First-principles data

PdHgRh$_2$O$_6$ (space group Cmmm, #65), arsenic substituting for oxygen (2-fold site), substitution level 1/18 by HSE → substitution energy 2.47 eV
Ag2CuAsO4 (space group P1), Cl substituting for O (site 3 of 4), 1 in 16 by r2SCAN+rVV10 (remark: doubtful: it includes the strain energy of another functional's geometry) → substitution energy 1.04 eV
CdCN$_2$ (space group R$\bar{3}$m, #166), platinum substituting for cadmium, substitution level 1/16 by HSE → substitution energy 2.93 eV
Ir$_2$Co$_3$ (space group I4/mmm, #139), nickel substituting for iridium, substitution level 1/10 by GGA-PBEsol → substitution energy -0.10 eV
AlB2-type ScB$_2$ (space group P6/mmm, #191), manganese substituting for scandium, substitution level 1/8 by MACE-MPA-0 (machine-learned potential) → substitution energy 1.62 eV
zinc blende InN, niobium substituting for indium, substitution level 1/16 by MACE-MPA-0 (machine-learned potential) → substitution energy -1.11 eV
fergusonite LuNbO$_4$, calcium substituting for lutetium, substitution level 1/4 by GGA-PBEsol → substitution energy 3.81 eV
InGa5P4As2 (space group C222), Si substituting for Ga (site 1 of 3), 1 in 10 by vdW-DF2 (remark: doubtful: it includes the strain energy of another functional's geometry) → substitution energy 1.28 eV
W2NiB2 (space group Immm), Al substituting for B, 1 in 14 by SOGGA11 (remark: doubtful: it includes the strain energy of another functional's geometry) → substitution energy 2.04 eV
Ca$_5$Ag$_2$Al (space group Fmmm, #69), germanium substituting for aluminum, substitution level 1/4 by r²SCAN → substitution energy -1.05 eV
In$_3$AlAs$_2$Sb$_2$ (space group P3m1, #156), selenium substituting for antimony (site 2 of 2), substitution level 1/8 by r2SCAN+D3(BJ)+SOC (remark: doubtful) → substitution energy -0.39 eV
LaCo$_2$SiP (space group I4mm, #107), carbon substituting for phosphorus, substitution level 1/5 by HSE (remark: doubtful) → substitution energy 2.38 eV
MoVSe$_2$Te$_2$ (space group P3m1, #156), tungsten substituting for molybdenum, substitution level 1/4 by rVV10 → substitution energy 0.51 eV
Cd3HgZnS5 (space group P1), Ga substituting for Cd (site 1 of 3), 1 in 9 by vdW-DF-C09 (remark: doubtful: it includes the strain energy of another functional's geometry) → substitution energy 0.61 eV
Y$_5$Ir$_3$ (space group P6$_3$/mcm, #193), hafnium substituting for yttrium (14-fold site), substitution level 1/20 by MACE-MPA-0 (machine-learned potential) → substitution energy -0.06 eV
HfNb$_2$Mo$_3$ (space group P4/mmm, #123), scandium substituting for niobium, substitution level 1/8 by r2SCAN-L → substitution energy 1.10 eV
α′-Ag$_3$In, strontium substituting for silver, substitution level 1/24 by HSE (remark: doubtful) → substitution energy 0.24 eV
Ca$_2$Pt$_3$PdAl$_4$ (space group P$\bar{4}$m2, #115), silver substituting for platinum (4-fold site), substitution level 1/12 by r2SCAN+SOC (remark: doubtful: it includes the strain energy of another functional's geometry) → substitution energy 2.03 eV
Si2C (space group Cm), S substituting for C (site 1 of 4), 1 in 12 by GGA-PBEsol → substitution energy 1.23 eV
WAlO$_4$ (space group C2/m, #12), palladium substituting for aluminum, substitution level 1/8 by r²SCAN → substitution energy 7.70 eV
HgZn$_5$S$_4$Te$_2$ (space group R3, #146), antimony substituting for sulfur (site 1 of 2), substitution level 1/8 by r²SCAN → substitution energy 2.41 eV
Ni$_3$AuInBi (space group P3m1, #156), lead substituting for indium, substitution level 1/6 by r²SCAN → substitution energy 1.00 eV
OsBr$_4$ (space group Cmmm, #65), iron substituting for osmium, substitution level 1/6 by r2SCAN+rVV10 → substitution energy -1.34 eV
Sr$_2$CrN$_3$ (space group P$\bar{1}$, #2), lanthanum substituting for strontium (site 1 of 2), substitution level 1/12 by optPBE-vdW (remark: doubtful: it includes the strain energy of another functional's geometry) → substitution energy -0.54 eV
hexagonal perovskite Ba$_5$Ta$_4$O$_{15}$, indium substituting for tantalum (3-fold site), substitution level 1/4 by r2SCAN+rVV10 → substitution energy 9.30 eV
Nb$_2$Fe$_3$Co (space group R$\bar{3}$m, #166), gold substituting for cobalt, substitution level 1/4 by GGA-PBEsol → substitution energy 0.99 eV
HfNi3Zn2 (space group P-3m1), Cu substituting for Zn (next to 3 Hf, 8 Ni and 3 Zn), 1 in 12 by GGA-PBEsol → substitution energy 0.40 eV
Ba$_2$SrTaO$_6$ (space group P2$_1$/c, #14), sodium substituting for strontium, substitution level 1/4 by r²SCAN → substitution energy 4.62 eV
VMo$_2$S$_4$ (space group P$\bar{1}$, #2), titanium substituting for vanadium, substitution level 1/4 by GGA-PBEsol → substitution energy -0.89 eV
NbRu2Al (space group Fm-3m), Ag substituting for Nb, 1 in 8 by r2SCAN+SOC → substitution energy 3.51 eV
BaVO2H (space group Pmmm), F substituting for O, 1 in 12 by r²SCAN (remark: doubtful: it includes the strain energy of another functional's geometry) → substitution energy -0.47 eV
ScAlGe (space group P4/nmm), Hf substituting for Sc, 1 in 8 by MS-B86bl (remark: doubtful: it includes the strain energy of another functional's geometry) → substitution energy 0.25 eV